Simulation summary

Compound  Space group  Theory  Result  measured
tantalum monohydride  Cccm  r²SCAN  mass density 14.84 g/cm³; DOS at EF 0.21 per eV per atom  TaH (phase not stated): density 15.1 g/cm³ (298 K)
LiMgSn  P-62m  GGA-PBEsol  net magnetization 0.00 μB/atom  -
RbK2Ba3P3  Amm2  r2SCAN+rVV10  lowest Γ-point optical vibrational wavenumber 45 cm^-1; highest zone-centre phonon wavenumber with the longitudinal-optical (LO) correction 255 cm^-1; mean infrared-active phonon frequency 64 cm^-1  -
LiPd2Si  Fm-3m  anisotropic Eliashberg theory in PBEsol  Tc (aniso. Eliashberg) 1.1 K  -
MoIrGe  Pnma  r²SCAN  E_form -0.17 eV per atom  -
HfTcSb  I4/mmm  r²SCAN  net magnetization 0.00 μB/atom  -
Ba4MgCd3  Im-3m  PBEsol with the coupling to phonons  Sommerfeld coefficient 18.66 mJ/(mol K²)  -
RaBaCu4As4  P4/mmm  r2SCAN, from the optical spectrum  plasma frequency of the Drude term 3.90 eV  -
AlB2  P6/mmm  GGA-PBEsol  net magnetization 0.00 μB/atom  -
Sr2Mg3PtZn4  P4mm  GGA-PBEsol  calculated VBM–CBM gap 0.00 eV  -
BaHgSi  P63/mmc  r2SCAN, from the Fermi surface  ⟨ωp⟩ 1.83 eV  -
RbAuTe  Pmma  r2SCAN+rVV10  me* 0.41 mₑ  -
Tl3BiF6  R3  r2SCAN+rVV10  mass density 7.91 g/cm³; decomposition energy (negative if stable) 40 meV atom⁻¹; cohesive energy per atom 3.67 eV per atom  -
Pd3Te2  R32  r²SCAN  net magnetization 0.00 μB/atom  -
Na2BaP2  I4/mmm  r²SCAN  E_form -0.78 eV per atom  -
Nb2PTe2  R-3m  r2SCAN+rVV10  maximum plasma frequency over all directions 4.17 eV; difference between the maximum and minimum plasma frequencies 2.91 eV  -